DFT results

Task: estimate the RPBE//rev-vdW-DF2 result for Al(CH3CH(CH2)CH3)(iPr-amd) adsorbed on Al/Co-terminated CoAl(110) (iPr-amd: N,N'-diisopropylacetamidinate) (remark: the same calculation in rev-vdW-DF2 missed its lab check).
Answer: formation energy (against Al(s), CH4(g), NH3(g) and H2(g)) 10.61 eV

Task: estimate the HSE06 ΔSCF on r²SCAN geometries result for an O atom (neighbours Ga at 1.84 Å (which has 4 O), Ga at 1.84 Å (4 O), Zn at 1.99 Å (4 O)) in In-Ga-Zn oxide (amorphous, 4:2:3 metal atomic ratio) (defect-free, quenched sample 3) (remark: not checked against measurements; a learned potential made the glass).
Answer: core-level O 1s binding-energy shift (relative to its element's mean in the defect-free film) 0.63 eV

Q: What does DFT-r2SCAN give for an O atom (bonded to 2 Ga and 1 Zn; 2.86 Å from the defect) at an O vacancy holding one H (charge +1; as H on metal; the missing O was bonded to 1 In, 1 Ga and 1 Zn; nearest metals Ga at 1.8 Å, Zn at 2.1 Å, In at 2.4 Å, Zn at 3.0 Å and Ga at 3.5 Å) in InGaZnO$_4$ with an amorphous structure (remark: not checked against measurements; a learned potential made the glass; includes a lasting rearrangement of the glass; without the cell's charged background, about 0.2 eV higher per unit of positive charge; with the core hole its sign may differ)?
A: The initial-state O 1s binding-energy shift (relative to its element's mean in the defect-free film) is 0.13 eV and the initial-state O 1s binding-energy shift (relative to the same atom without the defect) is 0.13 eV.

Q: What does DFT-r2SCAN give for an In atom (bonded to 5 O at 2.04 to 2.32 Å) in In-Ga-Zn oxide (amorphous, 2:2:1 metal atomic ratio) (defect-free, quenched sample 6) (remark: such values missed their lab check, which had only other elements; a learned potential made the glass)?
A: The quadrupole coupling C_Q of ¹¹⁵In is -148 MHz and the field-gradient asymmetry η is 0.22.

Task: estimate the DFT-r2SCAN result for substitutional molybdenum on an tantalum site in a-Ta$_2$N (mean over sites) (remark: a learned potential made the glass).
Answer: Bader charge of Mo 0.57 e, Bader volume of Mo 15.4 Å³, magnetic moment of Mo 0.0 μB and distance from Mo to its nearest atom 2.08 Å

Task: estimate the DFT-HSE06 result for Mg_Zn + H near the interface of amorphous Al$_2$O$_3$ on amorphous InGaZn$_4$O$_7$ (2.4 Å into the amorphous InGaZn4O7 from interface 1) (remark: one site in one model; not checked against measurements).
Answer: binding energy (positive if bound) relative to interstitial H 6.9 Å into the amorphous InGaZn4O7 (Fermi level at the VBM of amorphous InGaZn4O7) -0.21 eV, binding energy (positive if bound) relative to interstitial H 6.9 Å into the amorphous InGaZn4O7 (Fermi level at mid-gap of amorphous InGaZn4O7) -0.21 eV and binding energy (positive if bound) relative to interstitial H 6.9 Å into the amorphous InGaZn4O7 (Fermi level at the CBM of amorphous InGaZn4O7) -0.21 eV

Task: estimate the DFT-r2SCAN result for the 180° domain wall on (010) in polar orthorhombic (Pca21) Hf$_{0.5}$Zr$_{0.5}$O$_2$ (with the tetragonal pattern kept and the polar layers shifted by half a cell, cations ordered in planes that alternate along b) (remark: not checked against measurements).
Answer: wall energy 320.3 mJ/m², barrier for the whole wall to move one step (with oxygen staying in its cation tetrahedron) 58.6 mJ/m² and change in polarization across the wall (with oxygen staying in its cation tetrahedron) 104.1 μC/cm²

Task: estimate the r²SCAN+rVV10 result for an antiparallel-stacked HfSe$_2$ bilayer (interlayer sliding, AbC AcB → AbC BaC) (at -4% biaxial strain, sites lettered from the bottom, anions in capitals) (remark: not checked against measurements).
Answer: energy of a shear domain wall (Frenkel-Kontorova model) 0.696 eV/nm, energy of a tensile domain wall (Frenkel-Kontorova model) 1.135 eV/nm and width of a tensile domain wall (Frenkel-Kontorova model) 7.92 nm